Calculated properties

With DFT-r2SCAN, we obtain for the aluminum–nitrogen complex (Al_Zn–N_Se) in ZnSe (charge 0, C3v symmetry, local vibrational mode: the highest of 4, shared by the defect's Al and N) an isotope shift of the harmonic wavenumber (¹⁵N in place of ¹⁴N at the defect's N) of -17.2 cm-1.
With DFT-r2SCAN, we obtain for an In atom (bonded to 5 O; 3.93 Å from the defect) at interstitial H (charge -1; as a hydroxyl; nearest metals Ga at 2.4 Å, Ga at 2.5 Å, In at 2.6 Å, Ga at 2.8 Å and In at 3.2 Å) in amorphous mixed oxide of indium, gallium and zinc in the atomic proportions 2:3:1 (remark: not checked against measurements; a learned potential made the glass; the structure isn't a minimum in HSE06; metals trap two of the electrons, and in HSE06 such forms are almost never as stable as charge +1; without the cell's charged background, about 0.2 eV higher per unit of positive charge; with the core hole its sign may differ) an initial-state In 1s binding-energy shift (relative to its element's mean in the defect-free film) of 0.26 eV and an initial-state In 1s binding-energy shift (relative to the same atom without the defect) of 0.01 eV.
Calculations on the reaction AlH3Cl* → AlH3* + Cl* on Al-terminated D023-ZrAl3(110) with RPBE//rev-vdW-DF2 yield an activation barrier from the adsorbed reactant of 0.16 eV.
With r2SCAN+rVV10, we obtain for the ligand transfer F* + AlCl(CH3)2 → Cl* + AlF(CH3)2, which hands Cl to a top In atom (originally bonded to 3 O and 3 F) on fluorinated bixbyite In2O3(111), with 3.4 F per nm² (1.78 nm² cell) (remark: the reagent may bind far more strongly at the surface's O; the saddle may be that of another motion) a zero-point correction to the activation barrier (from the adsorbed state) of -0.01 eV.
With G0W0@ωB97X-D3(BJ)//ωB97X-D3(BJ), we obtain for gaseous Ti(OMe)3(OSiMe3) (name: trimethoxo(trimethylsiloxo)titanium) (remark: not checked against measurements) a binding energy of occupied level 13 (counted from the highest, with levels of like energy grouped) of 15.5 eV, a binding energy of occupied level 14 (counted from the highest, with levels of like energy grouped) of 15.5 eV, a binding energy of occupied level 15 (counted from the highest, with levels of like energy grouped) of 15.9 eV, a binding energy of occupied level 16 (counted from the highest, with levels of like energy grouped) of 21.9 eV, a binding energy of occupied level 17 (counted from the highest, with levels of like energy grouped) of 21.9 eV and a binding energy of occupied level 18 (counted from the highest, with levels of like energy grouped) of 22.7 eV.
With DFT-r2SCAN, we obtain for an O atom (bonded to 3 In and 1 Zn; 2.70 Å from the defect) at an O vacancy holding one H (charge -1; as H on metal; the missing O was bonded to 3 In and 1 Zn; nearest metals Zn at 2.1 Å, In at 2.3 Å, In at 2.5 Å, In at 2.5 Å and In at 2.8 Å) in amorphous InGaZnO4 of low density (5.53 g/cm³) (remark: not checked against measurements; a learned potential made the glass; it may ionize in a larger cell; metals trap two of the electrons, and in HSE06 such forms are almost never as stable as charge +1; without the cell's charged background, about 0.2 eV higher per unit of positive charge; with the core hole its sign may differ) an initial-state O 1s binding-energy shift (relative to its element's mean in the defect-free film) of 0.28 eV and an initial-state O 1s binding-energy shift (relative to the same atom without the defect) of 0.04 eV.
With DFT-r2SCAN, we obtain for AlN in the NaCl (B1) structure containing 16.7% gallium and 16.7% lutetium on the metal sites (stress-free, one quasi-random Al32Ga8Lu8N48 cell) (remark: not checked against measurements) a lattice constant a of 4.222 Å.
With HISS, we obtain for V_O+N near the interface of Al2O3 and As-terminated GaAs(001) (1.8 Å into the amorphous Al2O3 from interface 1, the upper As-terminated (001) face of GaAs against Al2O3) (remark: one site in one model; shallow levels aren't counted) a stable charge across the gap of GaAs of -1 e.
Calculations on the lanthanum–hydrogen complex (La_Hf–H_i) in HfZrO4 (Pc) (polar orthorhombic phase, Hf and Zr in alternate (001) planes, charge -2, C1 symmetry, atom: the defect's H, with 1 Zr, 1 Hf, 5 O and 1 La as neighbours) with DFT-r2SCAN yield an on-site force constant (stiffest axis, with all other atoms held) of 7.91 eV/Å², an on-site force constant (middle axis, with all other atoms held) of 4.72 eV/Å², an on-site force constant (softest axis, with all other atoms held) of 4.52 eV/Å² and a harmonic zero-point energy with H less that with D of 66 meV.
With BEEF-vdW on rev-vdW-DF2 geometries, we obtain for an ordered monolayer of the carboxylic acid C5H10O2 (R-COOH → RCOO* + H*, R = butyl, H* on a surface anion) on clean RuO2(110) (5.1 molecules per nm², 2 per cell) (remark: this kind of calculation missed its lab check; r2SCAN+rVV10's magnetism here may be an artefact; such changes were mostly too negative; not every molecule is bonded to the surface; protons moved, so the layer isn't quite the equation's product; without spin, though the layer may be magnetic) a change in work function on coating of -1.25 eV.
Calculations on an N atom (bonded to 2 H and C, and to Mo of the surface) of intact adsorbed tBuNH2 on pristine molybdenum (110) substrate (coverage 0.89 per nm²) with r2SCAN on r2SCAN+rVV10 geometries yield a Bader charge of N (ground state) of -1.22 e, a Bader charge of N (with the core hole, counting its charge) of -1.31 e and an adsorbate's gain of Bader electrons with the core hole (which overstates the charge transfer) of 0.47.
With DFT (LDA), we obtain for Ruddlesden-Popper Sr5Ti4O13 with 2 Pb for Sr in 2 formula units (lowest arrangement found, stress-free, space group P-1, the ideal Ruddlesden-Popper cell's axes a ≤ b) (remark: the same calculation in PBEsol on the r2SCAN+rVV10 structure missed its lab check) an optical permittivity along a of 6.41, an optical permittivity along b of 6.30 and an optical permittivity along c of 6.24.
Calculations on the reaction N-H* + Cu(hfac)2 → N-Cu(hfac)* + Hhfac (first ligand exchange) on β-Si3N4(0001) with 6.0 NH2 and 6.0 NH per nm² (1.50 nm² cell) with HSE06-D3(BJ)//r2SCAN+rVV10 (remark: not checked against measurements) yield an adsorption energy before reaction (negative if bound) of -1.44 eV, a reaction energy (from the separated reactants to the separated products) of 0.52 eV, a reaction energy (from the separated reactants to the separated products, at the best site found) of -0.32 eV, a reaction energy (from the separated reactants to the adsorbed products, before desorption) of 0.07 eV and a desorption energy of the gaseous product of 0.45 eV.
Calculations on a surface Al atom (bonded to H and 9 Al; 0.2 Å above the adsorbate-free surface's top heavy atom) beside the adsorbed product of the step NH3 → NH2* + H* (NH3 dissociates at a bond to H) on pristine aluminum (111) substrate (coverage 0.91 per nm²) with r2SCAN ΔSCF on r2SCAN+rVV10 geometries (remark: its lab check passed, but had no case like this; the product may have lower forms) yield a core-level Al 2p3/2 binding energy (from the Fermi level, calibrated to one measured line) of 72.43 eV, a core-level Al 2p3/2 binding-energy shift (relative to the substrate's own line) of -0.22 eV, an initial-state part of the Al 2p3/2 shift (relative to the substrate's own line) of -0.32 eV and a final-state (screening) part of the Al 2p3/2 shift (relative to the substrate's own line) of 0.10 eV.
Calculations on the band of the C-C stretch of CH bonded to two C (mixed with the C-C stretch of CH bonded to two C and Cu; bend of CH bonded to two C and Cu; one mode per cell) at the reacting site after the step RuCp2 → Ru(C5H5)* + C5H5* on bare Cu(111) (0.9 nm² cell) with rev-vdW-DF2 (remark: not checked against measurements; the product may have lower forms) yield an infrared intensity (per cell, field normal to the surface) of 0.0 km/mol.
With rev-vdW-DF2//r2SCAN+rVV10, we obtain for EtOH adsorbed on hydroxylated monoclinic ZrO2(001), with 7.5 bridging OH per nm² (coverage 0.93 per nm², intact) (remark: not checked against measurements) an adsorption energy (negative if bound) of -1.00 eV.
Calculations on a single Cu adatom at a close-packed step of Pt(100) with transition-state theory on PBEsol with r2SCAN+rVV10's prefactor (remark: the same calculation in r2SCAN+rVV10 missed its lab check on barriers) yield a rate per path of hopping along the step's foot (25 °C) of 290 s⁻¹, a rate per path of hopping along the step's foot (100 °C) of 34000 s⁻¹, a rate per path of hopping along the step's foot (250 °C) of 7.7e+06 s⁻¹ and a rate per path of hopping along the step's foot (400 °C) of 1.6e+08 s⁻¹.
With optB86b-vdW on r2SCAN geometries, we obtain for an iron atom occupying a nitrogen lattice site (Fe_N) in Mo2N (I41/amd) (remark: not checked against measurements; the host's order may not be its lowest; the perfect host can distort, which makes this less sure) a solution energy (against bulk Fe and N2) of 4.38 eV.
With DFT-r2SCAN, we obtain for GaAs (F-43m) with Sn on 3.12% of the As sites (6.9×10²⁰ cm⁻³) (periodic array of neutral dopants, at the undoped r2SCAN lattice, no spin-orbit coupling) (remark: not checked against measurements) a shift of the valence band edge on doping (aligned at the host's cores) of 0.220 eV, a spectral weight kept by the valence band edge of 82 %, a share of the valence band edge on Sn of 12 %, a shift of the conduction band edge on doping (aligned at the host's cores) of 0.068 eV, a spectral weight kept by the conduction band edge of 90 % and a share of the conduction band edge on Sn of 0.4 %.
Calculations on an O atom (bonded to 1 In and 2 Ga; 2.60 Å from the defect) at an O vacancy (charge +2; the missing O was bonded to 3 Ga; nearest metals Ga at 2.0 Å, Ga at 2.1 Å, Ga at 2.2 Å, In at 3.2 Å and Ga at 3.7 Å) in amorphous In-Ga oxide (In:Ga = 1:2) with HSE06 on r2SCAN geometries (remark: such values missed their lab check; a learned potential made the glass; includes a lasting rearrangement of the glass) yield a quadrupole coupling C_Q of ¹⁷O of 5.65 MHz.
With DFT-r2SCAN, we obtain for B at the Cu(111)/3C-SiC(111) coincidence interface with Si-terminated SiC (most stable site, one solute atom per 0.72 nm², matched at 13:9 surface cells, rotated by 13.9°, SiC strained by -1.4% and -1.4%) (remark: an idealized interface, with no sites tried inside the SiC) a shortest B-C distance from the solute of 1.62 Å, a shortest B-Cu distance from the solute of 2.00 Å, a shortest B-Si distance from the solute of 2.06 Å, a Bader charge of the B solute of -0.11 e and a Voronoi volume of the B solute of 8.3 Å³.
With HSE06 on r2SCAN geometries, we obtain for an O atom (bonded to 1 In and 3 Zn; 3.18 Å from the defect) at interstitial H (charge -1; as a hydroxyl; nearest metals Zn at 2.4 Å, Zn at 2.4 Å, Zn at 2.5 Å, In at 2.5 Å and In at 3.1 Å) in amorphous In-Zn oxide (In:Zn = 5:1) (remark: such values missed their lab check; a learned potential made the glass; metals trap two of the electrons, and in HSE06 such forms are almost never as stable as charge +1; includes a lasting rearrangement of the glass) a quadrupole coupling C_Q of ¹⁷O of -1.70 MHz.
With DFT-r2SCAN, we obtain for layered hexagonal (held flat) ZnS with Ca on 16.7% of the cation sites (stress-free, one quasi-random Zn40Ca8S48 cell) (remark: not checked against measurements) an energy relative to the wurtzite phase of 241.4 meV per formula unit.
With TASK, we obtain for an O vacancy with added 2 H near the interface of amorphous SiO2 on monolayer MoS2 (1.8 Å into the amorphous SiO2 from interface 1) (remark: one site in one model; one charge is only metastable; the passivant doesn't stay bonded at the defect; the same calculation in HSE06 missed its lab check) a transition level above valence band of monolayer MoS2 (+2/0) of -1.90 eV.